Computed values

* (110)-oriented Ti5Zn4Al surface (space group P4/mmm, No. 123), 5.9-Å-thick slab: HSE06 density of states within about 0.2 eV of the Fermi level 0.430 states/eV per atom, spin polarisation near the Fermi level 1.34 %, largest spin moment on one atom 1.463 μB
* (10-10)-oriented Ca6Pd2Ge surface (space group P-62m, No. 189), 13.4-Å-thick slab: GGA-PBEsol density of states within about 0.2 eV of the Fermi level 0.811 states/eV per atom
* (010)-oriented CaCuIn2 surface (space group Cmcm, No. 63), 16.0-Å-thick slab: LDA density of states within about 0.2 eV of the Fermi level 0.339 states/eV per atom
* (101)-oriented ordered LaGa0.8Al0.2 surface (space group P4/mmm, No. 123), 14.6-Å-thick slab: HISS density of states within about 0.2 eV of the Fermi level 0.469 states/eV per atom
* Ta5Mo2, (001)-oriented slab, ~14 Å thick ({310} of the parent cubic lattice), outermost Ta replaced by Nb: GGA-PBEsol density of states within about 0.2 eV of the Fermi level 0.900 states/eV per atom
* Mo2Ru5 (space group R-3m), (11-20) surface, 6.7 Å film: LDA density of states within about 0.2 eV of the Fermi level 1.224 states/eV per atom
* Hf2TiSe2Te4 (space group C2/m, No. 12), 2D sheet, 2-layer slab: HSE06+D3(BJ) density of states within about 0.2 eV of the Fermi level 0.133 states/eV per atom
* AmP (space group Fm-3m), (110) surface, 6.0 Å film: HSEsol density of states within about 0.2 eV of the Fermi level 0.368 states/eV per atom, spin polarisation near the Fermi level 74.41 %, largest spin moment on one atom 6.093 μB